Simulation summary

| formula | symmetry | case | functional | remark | result |
|---|---|---|---|---|---|
| sapphire (aluminum(III) oxide) | - | copper interstitial defect, net spin 1 μB at charge +2 and 0 μB at charge +1 | HSE06 | such values missed their lab check | relaxation energy (charge +2, from the geometry of charge +1) 1.46 eV; Huang Rhys factor (charge +2, from the geometry of charge +1) 19; effective phonon energy (charge +2, along the +2/+1 configuration coordinate) 70 meV; relaxation energy (charge +1, from the geometry of charge +2) 1.51 eV; Huang Rhys factor (charge +1, from the geometry of charge +2) 20; effective phonon energy (charge +1, along the +2/+1 configuration coordinate) 69 meV |
| cubic Y2O3 | Ia-3 | Fe on Y's site, on the Y site with 6 O neighbours at a mean 2.28 Å, net spin 4 μB at charge +1 and 5 μB at charge 0 | HISS | such values missed their lab check | relaxation energy (charge +1, from the geometry of charge 0) 1.09 eV; Huang Rhys factor (charge +1, from the geometry of charge 0) 25; effective phonon energy (charge +1, along the +1/0 configuration coordinate) 39 meV; relaxation energy (charge 0, from the geometry of charge +1) 1.47 eV; Huang Rhys factor (charge 0, from the geometry of charge +1) 36; effective phonon energy (charge 0, along the +1/0 configuration coordinate) 37 meV |
| diamond cubic elemental silicon | Fd-3m | substitutional boron atom neighboring a substitutional nitrogen atom, net spin 0 μB at charge 0 and 1 μB at charge -1 | r2SCAN | such values missed their lab check | relaxation energy (charge 0, from the geometry of charge -1) 0.06 eV; Huang Rhys factor (charge 0, from the geometry of charge -1) 1.8; effective phonon energy (charge 0, along the 0/-1 configuration coordinate) 35 meV; relaxation energy (charge -1, from the geometry of charge 0) 0.05 eV; Huang Rhys factor (charge -1, from the geometry of charge 0) 1.6; effective phonon energy (charge -1, along the 0/-1 configuration coordinate) 32 meV |
| monoclinic hafnium(IV) oxide | - | hafnium-site barium neighboring a vacancy on the oxygen sublattice, on the O site with 3 Hf neighbours at a mean 2.08 Å, net spin 0 μB at charge 0 and 1 μB at charge -1 | HSE06 | such values missed their lab check | relaxation energy (charge 0, from the geometry of charge -1) 1.30 eV; Huang Rhys factor (charge 0, from the geometry of charge -1) 50; effective phonon energy (charge 0, along the 0/-1 configuration coordinate) 22 meV; effective phonon energy (charge -1, along the 0/-1 configuration coordinate) 25 meV |
| β-trisilicon tetranitride | - | silicon-site boron neighboring silicon-site carbon, net spin 1 μB at charge -2 and 0 μB at charge -3 | r2SCAN | the pair isn't bound at some charges; such values missed their lab check | relaxation energy (charge -2, from the geometry of charge -3) 2.55 eV; relaxation energy (charge -3, from the geometry of charge -2) 1.75 eV |
| bixbyite diindium trioxide | - | indium-site gallium neighboring a vacancy on the indium sublattice, on the In site with 6 O neighbours at a mean 2.18 Å and the In site with 6 O neighbours at a mean 2.19 Å, net spin 1 μB at charge -2 and 0 μB at charge -3, in a metastable form at charge -2 | HISS | one charge is never the lowest (negative U); such values missed their lab check | relaxation energy (charge -2, from the geometry of charge -3) 1.25 eV; Huang Rhys factor (charge -2, from the geometry of charge -3) 39; effective phonon energy (charge -2, along the -2/-3 configuration coordinate) 29 meV; relaxation energy (charge -3, from the geometry of charge -2) 1.34 eV; Huang Rhys factor (charge -3, from the geometry of charge -2) 37; effective phonon energy (charge -3, along the -2/-3 configuration coordinate) 33 meV |
| zinc-blende GaAs | F-43m | Be on Ga's site next to a vacancy of As, net spin 0 μB at charge 0 and 1 μB at charge -1, in a metastable form at charge 0 | DD-r2SCAN | one charge is never the lowest (negative U); such values missed their lab check | relaxation energy (charge 0, from the geometry of charge -1) 0.38 eV; Huang Rhys factor (charge 0, from the geometry of charge -1) 32; effective phonon energy (charge 0, along the 0/-1 configuration coordinate) 12 meV; relaxation energy (charge -1, from the geometry of charge 0) 0.50 eV; Huang Rhys factor (charge -1, from the geometry of charge 0) 39; effective phonon energy (charge -1, along the 0/-1 configuration coordinate) 13 meV |
| HfZrO4 | Pc | Si on Hf's site next to a vacancy of O, on the O site with 2 Hf + 1 Zr neighbours at a mean 2.11 Å, net spin 1 μB at charge -1 and 0 μB at charge -2 | r2SCAN | it has rearranged away from the named sites; such values missed their lab check | relaxation energy (charge -1, from the geometry of charge -2) 0.92 eV; Huang Rhys factor (charge -1, from the geometry of charge -2) 33; effective phonon energy (charge -1, along the -1/-2 configuration coordinate) 22 meV; relaxation energy (charge -2, from the geometry of charge -1) 0.79 eV; Huang Rhys factor (charge -2, from the geometry of charge -1) 21; effective phonon energy (charge -2, along the -1/-2 configuration coordinate) 28 meV |
| wurtzite aluminium nitride | - | aluminum-site silicon neighboring a vacancy on the nitrogen sublattice, net spin 0 μB at charge -2 and 1 μB at charge -3 | DD-r2SCAN | one charge is never the lowest (negative U); such values missed their lab check | relaxation energy (charge -2, from the geometry of charge -3) 1.07 eV; relaxation energy (charge -3, from the geometry of charge -2) 1.26 eV |
| 4H-carborundum | - | carbon-site phosphorus neighboring a carbon interstitial, on the quasi-cubic site of C, net spin 1 μB at charge +2 and 0 μB at charge +1, in a metastable form at charge +1 | DD-r2SCAN | the pair isn't bound at some charges; such values missed their lab check | relaxation energy (charge +2, from the geometry of charge +1) 0.61 eV; Huang Rhys factor (charge +2, from the geometry of charge +1) 13; effective phonon energy (charge +2, along the +2/+1 configuration coordinate) 42 meV; relaxation energy (charge +1, from the geometry of charge +2) 0.48 eV; Huang Rhys factor (charge +1, from the geometry of charge +2) 9.4; effective phonon energy (charge +1, along the +2/+1 configuration coordinate) 45 meV |
| magnesium monoxide (MgO) | Fm-3m | magnesium-site platinum, net spin 1 μB at charge -1 and 0 μB at charge -2 | r2SCAN | such values missed their lab check | relaxation energy (charge -1, from the geometry of charge -2) 2.26 eV; relaxation energy (charge -2, from the geometry of charge -1) 1.95 eV |
| anatase TiO2 | I41/amd | vacancy of Ti, net spin 2 μB at charge 0 and 1 μB at charge -1, in a metastable form at charge 0 | DD-r2SCAN | one charge is never the lowest (negative U); from an extrapolated curve; such values missed their lab check | relaxation energy (charge 0, from the geometry of charge -1) 1.34 eV |